With HSE, we obtain for Y2RuSi (yttrium ruthenium silicide) in #38 a calculated bandgap energy of 0.0 eV.
Calculations on CuAu-ordered AlCuSe2 (+1.6% uniaxial deformation along [110], cell otherwise fixed) with DFT-LDA yield a calculated lowest direct band-gap energy E_dir of 0.942 eV. As measured, unstrained AlCuSe2 (chalcopyrite, I-42d) has a band gap of 2.67 eV.
With HSE, we obtain for Zr2RuAl3 in R-3m a bulk modulus B_0 of 148 GPa.
With N12, we obtain for BCaLiN2 in #119 a Voigt–Reuss–Hill shear modulus of 13.37 GPa, an isotropic Young's modulus in the Voigt–Reuss–Hill (VRH) scheme of 37.59 GPa, an elastic constant C11 of 79.26 GPa, an elastic constant C12 of 65.90 GPa and an elastic constant C13 of 50.85 GPa.
Calculations on O3SbY in #160 with vdW-DF-C09 yield a hole eff. mass (directional harmonic avg.) of 2.071 m_0.
With HSE, we obtain for Cu3WAs2 (copper tungsten arsenide) in #115 an average DOS within approximately ±0.2 eV of the Fermi level of 0.191 states/eV per atom, a Voigt–Reuss–Hill shear modulus of 43.14 GPa, an isotropic Young's modulus in the Voigt–Reuss–Hill (VRH) scheme of 117.0 GPa, an elastic constant C11 of 186.3 GPa, an elastic constant C12 of 100.8 GPa and an elastic constant C13 of 98.84 GPa.
With HSE, we obtain for CsMgAuSe2 (cesium magnesium gold selenide) in #67 a calculated lowest direct band-gap energy E_dir of 3.095 eV.
With GGA-PBEsol, we obtain for BaPtSe6 (barium platinum selenide) in #2 a mean atomic volume of 32 Å3/atom.
With HISS, we obtain for AsIn3P2Te3Zn3 in #8 a bulk modulus B_0 of 61 GPa.
With revTPSS, we obtain for Mg5PdSn in P4/mmm a calculated bandgap energy of 0.0 eV.
With mTASK, we obtain for CsNa4Cl5 (cesium sodium chloride) in #71 an average electron effective mass of 0.83 m_0.
Calculations on DyRu2P2 (dysprosium ruthenium phosphide) in #139 with SevenNet-0 (machine-learned potential) yield a lowest zone-centre optic mode frequency (negative when imaginary) of 28.10 1/cm.